DFT (PBEsol) predicts that BaSrCuAs2 in Cmc21 (+1.5% shear strain between [001] and [010]) (remark: without LO-TO splitting) has a maximum zone-center phonon frequency (no LO-TO splitting) of 204 cm^-1.
r2SCAN meta-GGA predicts that CaVO3 in R-3c has a density of states within about 0.2 eV of the Fermi energy of 0.354 states/eV per atom.